Calculated properties

With PET-OMAD-S (machine-learned potential), we obtain for Ta5Mo4Pt in P4/mmm an elastic constant C44 of 56.64 GPa, a Poisson's ratio (Hill average) of 0.363, a longitudinal speed of sound in a polycrystal of 4.558 km/s, a transverse speed of sound in a polycrystal of 2.116 km/s and an elastic Debye temperature of 279.4 K.
With PET-MAD-S 1.6 (machine-learned potential), we obtain for Hf2S in P-3m1 an elastic constant C44 of 103.8 GPa, a Poisson's ratio (Hill average) of 0.231, a longitudinal speed of sound in a polycrystal of 4.509 km/s, a transverse speed of sound in a polycrystal of 2.666 km/s and an elastic Debye temperature of 328.0 K.
With GGA-PBEsol, we obtain for Ba2Mg2Ga in C2/c, #15 (remark: doubtful: it relaxed to a cell whose proportions differ from the given one's by over 8%) a density of states within about 0.4 eV of the Fermi level of 0.714 states/eV per atom.
With r²SCAN+SOC, we obtain for the (110) surface plane of CsCl-type thorium monoantimonide (thickness t = 8.1 Å) a density of states within about 0.2 eV of the Fermi level of 0.890 states/eV per atom.
With r²SCAN+D3(BJ)-ATM+SOC, we obtain for Hf substituting for Al (site 1 of 2) in D022 NbAl3 in I4/mmm (1 in 27) a density of states within about 0.4 eV of the Fermi level of 0.175 states/eV per atom.
Calculations on Si substituting for Bi in cubic K3Bi in Fm-3m (1 in 8) with vdW-DF (remark: doubtful: the moment doesn't fit the electron count, so bands are partly filled on this k-mesh) yield a net spin moment of the cell of 1.234 μB and a largest spin moment on one atom of 0.736 μB.
With EAM (force field), we obtain for Zr5Al3 in Fmmm, #69 (remark: doubtful: it relaxed to a cell whose proportions differ from the given one's by over 8%) a bulk modulus of 87 GPa.
With r²SCAN, we obtain for a neutral In-on-Sc antisite (site 1 of 2) in Sc4InGeC2 in P-6m2, #187 (32-atom supercell) a mean outward shift of the defect site's first shell of neighbours of 0.076 Å and a largest shift of a host atom of 0.269 Å.
Calculations on a neutral Rh-on-Ni antisite in Rh2NiGa3 in P4/mmm, #123 (24-atom supercell) with optB88-vdW yield a density of states within about 0.4 eV of the Fermi level of 0.452 states/eV per atom.
With OFR2, we obtain for WMoRuPt in Pmmm, #47 a density of states within about 0.4 eV of the Fermi level of 0.613 states/eV per atom.
Calculations on substitutional Bi on the Se site (next to 2 Ti and 1 Zr) in ZrTiSe4 in P2/m, #10 (25% Bi doping) with r²SCAN+D3(BJ) yield a lattice constant a of 6.553 Å, a lattice constant b of 3.613 Å, a lattice constant c of 6.315 Å, a mean distance from the doped site to its 3 nearest neighbours of 3.006 Å and a change in volume per atom of 5.257 %.
With HSEsol+SOC, we obtain for the (0001) surface of BaAu3Bi3 in P63/m (9.6 Å film) (remark: doubtful: this k-mesh is coarse for a metal) a work function of 4.10 eV.
Calculations on the (100) surface of K2PtH4 in P42/mnm (11.1 Å film) with HISS yield an electron affinity of 1.30 eV.
With EV93, we obtain for the (11-20) surface plane of YScCS in R3m, #160 (thickness t = 3.6 Å) an electron affinity of 1.89 eV.
Calculations on the (010) surface of Ba2SbSnP in P21/m (9.2 Å film) with GGA-PBEsol yield an ionization energy of 3.58 eV.
Calculations on the (100) surface of GaAlBAs3 in Imm2 (5.6 Å film) with r²SCAN+D3(BJ) (remark: doubtful) yield a work function of 5.11 eV.